Ti3Pt in Pm-3n, Y dopant on a Pt site, 1 in 8 | SOGGA | ΔE_sub: 4.65 eV
Nb2Ti3C5 in C2/m, (100) surface, 8.9 Å film | r2SCAN+D3(BJ)-ATM | work function φ: 3.91 eV
InGa6AlSb8 in P1, neutral antisite In on the Sb sublattice (site 5 of 8), 32-atom cell | r2SCAN | average displacement of first-nearest-neighbor atoms away from the defect site: -0.025 Å | displacement d_max of the most displaced host atom: 0.119 Å
Nb2C in P-3m1, Ge substituting for C, 1 in 9 | AM05 (remark: doubtful: it includes the strain energy of another functional's geometry) | ΔE_sub: 3.85 eV
Cs3ZnH5 in I4/mcm, Au dopant on a Zn site, 1 in 4 | LDA | net spin magnetization integrated over the cell: 0.906 μ_B | largest on-site spin moment: 0.238 μ_B
hexagonal LiCdBO3, neutral missing Cd atom, 36-atom cell | PBEsol+SOC (remark: doubtful: the moment doesn't fit the electron count, so bands are partly filled on this k-mesh) | net spin magnetization integrated over the cell: 1.751 μ_B | largest on-site spin moment: 0.394 μ_B | maximum magnitude of the site-projected orbital moment: 0.003 μ_B
HfCo6Ga5 in Cmmm, (010)-oriented surface, 12.2 Å film | HSE06 (remark: doubtful: it includes the strain energy of another functional's geometry) | surface energy γ: 0.89 J/m²
Ti2NbZn3 in P4/mmm | r2SCAN+D3(BJ) | N(E) within ~0.2 eV of E_F: 0.851 states/eV per atom
HfZr2TiN4 in C2/m | PBEsol | K_0: 273 GPa
Mg2MnI6 in P-31m | rVV10 (remark: without LO-TO splitting) | highest Γ-point phonon frequency: 228 cm⁻¹
CdO in P63/mmc, (0001)-oriented surface, 4.7 Å film | TASK | electron affinity: 3.25 eV
CaPdGa2Ge in I4mm, neutral B in an interstitial position, 25-atom cell | r2SCAN | displacement d_max of the most displaced host atom: 0.419 Å